Computed values

compound & space group & system & functional & remark & result \\
\hline
wurtzite GaN & P63mc & Be on Ga's site next to Mg on Ga's site, net spin 0 μB at charge 0 and 1 μB at charge -1 & HISS & one charge is never the lowest (negative U); the spin is unsure; the carrier changes its orbital on the way; one vibration describes it poorly; from an extrapolated curve; such barriers missed their lab check, and real ones can be far lower & classical capture barrier from the configuration-coordinate curves (electron capture at charge 0) 0.07 eV \\
w-aluminum nitride & - & Fe substituting for Al, net magnetization 4 μB (q = +1), 5 μB (q = 0) & r2SCAN & such barriers missed their lab check, and real ones can be far lower & classical capture barrier from the configuration-coordinate curves (hole capture at charge 0) 0.02 eV; Marcus capture barrier (hole capture at charge 0) 0.02 eV \\
bixbyite indium(III) oxide & Ia-3 & Co substituting for In, In site, CN = 6 (O), d_avg = 2.18 Å, M = 4 μB (q = 0), 3 μB (q = -1) & DD-r2SCAN & the carrier changes its orbital on the way; a real capture probably passes through an excited state; the host also self-traps holes; from an extrapolated curve; such barriers missed their lab check, and real ones can be far lower & classical capture barrier from the configuration-coordinate curves (hole capture at charge -1) 0.58 eV \\
monoclinic hafnia & P21/c & complex of In substituting for Hf and interstitial H, net magnetization 0 μB (q = 0), 1 μB (q = -1) & r2SCAN & one charge is never the lowest (negative U); one charge would lose its carrier to a band; from an extrapolated curve; such barriers missed their lab check, and real ones can be far lower & classical capture barrier from the configuration-coordinate curves (electron capture at charge 0) 0.25 eV; Marcus capture barrier (electron capture at charge 0) 0.27 eV \\
alpha-aluminum oxide & - & Re substituting for Al, net magnetization 1 μB (q = -3), 0 μB (q = -4) & DD-r2SCAN & one charge is never the lowest (negative U); an unsure charge correction; such barriers missed their lab check, and real ones can be far lower & classical capture barrier from the configuration-coordinate curves (electron capture at charge -3) 0.16 eV; Marcus capture barrier (electron capture at charge -3) 0.05 eV \\
4H-silicon carbide & - & complex of Mg substituting for Si and a vacant Si site, both defects at cubic (k) sites of the Si sublattice, net magnetic moment 0 μB at q = 0 and 1 μB at q = -1, not the lowest-energy form but a metastable one at q = -1 & r2SCAN & the same atoms are lower as another defect; the spin is unsure; may be a broken-symmetry spin state; from an extrapolated curve; such barriers missed their lab check, and real ones can be far lower & classical capture barrier from the configuration-coordinate curves (hole capture at charge -1) 0.65 eV \\
diamond cubic Si & Fd-3m & C on Si's site next to interstitial Cr, net spin 5 μB at charge +1 and 4 μB at charge 0, in a metastable form at charge +1 & HSE06 & the pair isn't bound at some charges; the carrier changes its orbital on the way; such barriers missed their lab check, and real ones can be far lower & classical capture barrier from the configuration-coordinate curves (hole capture at charge 0) 0.00 eV \\
monoclinic zirconium dioxide & P21/c & Mg substituting for Zr, net magnetization 1 μB (q = -1), 0 μB (q = -2) & HISS & one charge is never the lowest (negative U); such barriers missed their lab check, and real ones can be far lower & classical capture barrier from the configuration-coordinate curves (electron capture at charge -1) 1.64 eV; Marcus capture barrier (electron capture at charge -1) 1.42 eV \\